Calculated properties

Calculations on (0001)-oriented wurtzite AlN between shorted (111)-oriented platinum electrodes (8 cation planes thick, fcc Pt strained to fit the film, abrupt single-domain model, with 1 N added for each outermost cation at its top interface, polarized away from the top interface) with RPBE on r2SCAN+rVV10 geometries (remark: not checked against measurements; an electrode reconstructed; an electrode reconstructed in the reference capacitor; includes any change in the interface's reconstruction) yield an energy of the N-enriched interface relative to the stoichiometric one (N2 reservoir at 0 K, no corrections) of 1.37 eV per N added.